{"formula": "Si2H6* → SiH3SiH2* + H* on Rh(111) precovered with 9.9 Si/nm²", "case": "surface cell area 1.01 nm²", "xc": "RPBE//rev-vdW-DF2", "remark": "not checked against measurements", "ΔE_r (each adsorbed species calculated separately) [eV]": -1.00}
{"formula": "a-InGaZnO (In:Ga:Zn = 2:3:1)", "case": "O atom (of a hydroxyl; neighbours Ga at 2.02 Å (which has 5 O), Ga at 2.06 Å (5 O), Zn at 2.06 Å (5 O); H at 0.985 Å; 0.98 Å from the defect) at interstitial H (charge +1; as a hydroxyl; nearest metals Ga at 2.6 Å, Zn at 2.6 Å, Ga at 2.6 Å, Ga at 2.9 Å and Ga at 3.3 Å)", "xc": "HSE06 on r2SCAN geometries", "remark": "such values missed their lab check; a learned potential made the glass", "¹⁷O NMR quadrupolar coupling parameter C_Q [MHz]": -5.55, "electric field gradient asymmetry parameter": 0.29}
{"formula": "gaseous Ga(triaz)", "case": "triaz: 1,3-diisopropyltriazenido", "xc": "ωB97M-V//PBE0-D3(BJ)", "ground-state spin multiplicity": 1}
{"formula": "Heusler Ni2ZrAl", "case": "(111) single crystal, in-plane transport perpendicular to [10-1], fully diffuse surface scattering (p = 0)", "xc": "RPBE + a Boltzmann size-effect model", "remark": "not checked against measurements; its bulk resistivity comes from a calculation that missed its lab check; the lattice has imaginary phonons at 295 K in one or more functionals", "film resistivity ρ at t = 5 nm, T = 295 K [micro-ohm cm]": 73.0, "film resistivity ρ at t = 10 nm, T = 295 K [micro-ohm cm]": 65.6, "film resistivity ρ at t = 20 nm, T = 295 K [micro-ohm cm]": 62.3}
{"formula": "magnesium and tantalum co-doped AlN, hexagonal BN-like polymorph with planarity enforced, 16.7% and 8.33% of cation sites respectively", "case": "pinned to the wurtzite polymorph's (0001) surface mesh, biaxial in-plane strain of +1%, cation disorder from a single Al36Mg8Ta4N48 SQS", "xc": "r2SCAN+rVV10", "effective number of nearest neighbors of N": 3.9, "mean bond length of nitrogen atoms [Å]": 1.891}
{"formula": "a-InGaZnO (In:Ga:Zn = 5:1:6)", "case": "O atom (bonded to 3 In; 3.02 Å from the defect) at an O vacancy holding two H (charge 0; as two H on metals; the missing O was bonded to 1 In, 1 Ga and 1 Zn; nearest metals Zn at 1.9 Å, Ga at 1.9 Å, In at 2.3 Å, Zn at 3.4 Å and Zn at 3.5 Å)", "xc": "HSE06 on r2SCAN geometries", "remark": "such values missed their lab check; a learned potential made the glass", "¹⁷O NMR quadrupolar coupling parameter C_Q [MHz]": 3.66}
{"formula": "a-ZrO2-coated a-Al2O3", "case": "O atom (bonded to 3 Al at 1.77 to 2.04 Å and 1 Zr at 2.76 Å; 2.4 Å from the defect's centre; 1.6 Å into the amorphous Al2O3 from the interface) at an O vacancy (charge +2; 0.3 Å into the amorphous Al2O3 from the interface) in a stack", "xc": "PBEsol ΔSCF on HSE06 geometries", "remark": "atoms' shifts narrowly missed their lab check; one small model of the interface; includes a wider rearrangement of the stack; atoms move off their sites; the defect has rebonded away from its first site; not converged with the cell's size", "ΔBE (O 1s, same atom, with defect minus without) [eV]": 0.30, "O 1s core-level shift in the initial-state approximation, with respect to the same atom in the absence of the defect [eV]": 0.48}
{"formula": "reaction CH2C* → CH2* + C* on Mo/Si-terminated tetragonal MoSi2(110)", "xc": "harmonic transition-state theory on r2SCAN+rVV10//rev-vdW-DF2", "remark": "the same calculation in rev-vdW-DF2 missed its lab check on barriers", "base-10 logarithm of the forward reaction rate constant in s⁻¹ at 200 °C": -6.9, "base-10 logarithm of the forward reaction rate constant in s⁻¹ at 300 °C": -3.4, "base-10 logarithm of the forward reaction rate constant in s⁻¹ at 400 °C": -1.0, "lg(k_rev/s⁻¹) at 300 °C, site-normalised, unit coverages": -1.3}
{"formula": "SiCl adsorbed on Cu(111)", "case": "surface cell area 0.9 nm²", "xc": "optB88-vdW//rev-vdW-DF2", "remark": "lies above a mixture of thinner and denser layers in rev-vdW-DF2", "mean formation energy per adsorbate at 2.2 per nm², referenced to SiH4(g), HCl(g) and H2(g) [eV]": -1.09}
{"formula": "the aqueous cleavage of the Si-O bond of Si(CH3)3-OSiH3 (a cluster model of a low-k organosilicate) by acid hydrolysis with H3O⁺", "case": "3 further explicit waters, etchant at 1 mol/L, direct path with no adduct", "xc": "PBE0-D3(BJ)/SMD//B3LYP-D4", "remark": "this method missed its lab check; probably too high, as the hydronium must stay beside the bond", "Gibbs free energy of the reactant complex relative to the separated reactants at 25 °C [kJ mol⁻¹]": 32.9, "ΔG‡ relative to separated reactants (Si-O forming, Si-O breaking, 2 H transfers, 25 °C) [kJ mol⁻¹]": 98.8, "ΔG(separated reactants → product complex) at 25 °C [kJ mol⁻¹]": 43.2}
{"formula": "tetragonal (P42/nmc) ZrO2 with Si on 6.25% of the cation sites", "case": "clamped to the polar phase's (001) plane at +1% biaxial strain, in its own lowest orientation, one quasi-random Zr30Si2O64 cell", "xc": "HSE06 on r2SCAN+rVV10 geometries", "remark": "not checked against measurements; the tetragonal cell is distorted, and is tetragonal only on average", "calculated energy gap (counting any defect levels) [eV]": 5.73}
{"formula": "Ir(acac)3/CH3CH2OH thermal ALD process for Ir on Ir(111)", "case": "doses: 10 Pa for 2 s then 100 Pa for 10 s, with 5 s purges, acac: acetylacetonate", "xc": "a mean-field microkinetic model on rev-vdW-DF2 (worse than guessing on published processes)", "remark": "this model missed its lab check; the model has no sink for the precursor's carbon, so any that stays limits growth; no growth of Ir, with solid C favoured; that may be false, as this functional puts deposition too far uphill", "net GPC (Ir, 100 °C) [atoms/nm²]": 0.00, "net GPC (Ir, 200 °C) [atoms/nm²]": 0.00, "net GPC (Ir, 300 °C) [atoms/nm²]": 0.00, "net GPC (Ir, 400 °C) [atoms/nm²]": 0.00}
{"formula": "free-standing Hf0.5Zr0.5O2 slab (parent phase: tetragonal P42/nmc, orientation: (112), cation layers: 8)", "case": "indexed using lattice parameters 3.6, 3.6 and 5.2 Å, alternating planes of hafnium and zirconium, uptake of 1 HF per 37 Å² cell on each face", "xc": "r2SCAN on r2SCAN+rVV10 geometries", "remark": "not checked against measurements", "E(parent bulk) − E(monoclinic P21/c bulk) [meV per cation]": 114.1}
{"formula": "a single Mo adatom on two layers of pseudomorphic Cu on Ru(0001)", "xc": "r2SCAN+rVV10", "remark": "not checked against measurements; a lower site may have been missed; the adatom is metastable, as it's lower once it enters or rearranges the surface; functionals disagree on its spin; the added element's arrangement is assumed", "E_a for hopping along the fast-diffusion direction [eV]": 0.013}
{"formula": "PO adsorbed on Al-terminated Al3Ti(110)", "xc": "RPBE//rev-vdW-DF2", "remark": "the same calculation in rev-vdW-DF2 missed its lab check", "E_form (ref. H2O(g), PH3(g), H2(g)) [eV]": -0.36}
{"formula": "fcc Rh(100) with a thin melt-quenched Si3N4 overlayer", "case": "layer coverage 48 nm⁻², mean over 2 configurations, surface supercell area 116 Å²", "xc": "PBEsol + Boltzmann transport", "remark": "the same calculation in r2SCAN missed its lab check; a learned potential made the layer", "diffuse scattering fraction 1 - p (0 for specular scattering)": 0.845, "dρ/d(1/t) per surface in the thick-film limit [μΩ cm nm]": 5.67}